{"compound": "F-43m InP containing 7.3×10²⁰ cm⁻³ of Si_P defects (3.7% of P sites)", "system": "regular array of uncharged dopant atoms, r2SCAN+rVV10-optimized cell of the undoped host, spin-orbit effects omitted", "method": "HSE06 on r2SCAN geometries", "remark": "not checked against measurements", "depth of the Fermi level below the VBM (pristine host, same hole density, compensating jellium) [eV]": 0.211}
{"compound": "the reaction N2* → 2 N* on Ir(211)", "method": "harmonic transition-state theory on rev-vdW-DF2", "remark": "this method missed its lab check on barriers; a much lower path may exist", "200 °C forward rate constant, log10(k/s⁻¹)": -3.9, "300 °C forward rate constant, log10(k/s⁻¹)": -1.3, "400 °C forward rate constant, log10(k/s⁻¹)": 0.6, "common logarithm of the rate constant of the back reaction in s⁻¹ per site, at 300 °C and unit coverages": -3.0, "log10 of the reaction probability per incident gas molecule at 300 °C": -8.3}
{"compound": "electron-induced dipolar dissociation of gaseous TiCl₃(NCO) into Cl⁻ and TiCl₂(NCO)⁺", "method": "PBE0-D3(BJ)//ωB97X-D3(BJ)", "remark": "not checked against measurements", "0 K thermochemical threshold energy [eV]": 9.03}
{"compound": "the gas-phase reaction GaH3(AsH3) → GaH3 + AsH3", "method": "a collision-limit estimate on ωB97M(2)//PBE0-D3(BJ)", "remark": "not checked against measurements", "common logarithm of an upper bound on the high-pressure-limit rate constant in s⁻¹ at 200 °C": 11.8, "common logarithm of an upper bound on the high-pressure-limit rate constant in s⁻¹ at 300 °C": 12.5, "common logarithm of an upper bound on the high-pressure-limit rate constant in s⁻¹ at 400 °C": 12.9}